{"compound": "TiMoB3", "space_group": "Cmcm", "method": "r2SCAN", "magnetization M [μB per atom]": 0.00}
{"compound": "PbO", "space_group": "R3m", "method": "optB86b-vdW", "magnetization M [μB per atom]": 0.00}
{"compound": "thallium tetrafluoroaluminate", "space_group": "C2/c", "method": "r2SCAN", "magnetization M [μB per atom]": 0.00}
{"compound": "BaPd3As2Te2", "space_group": "R-3m", "method": "r2SCAN+rVV10", "magnetization M [μB per atom]": 0.00}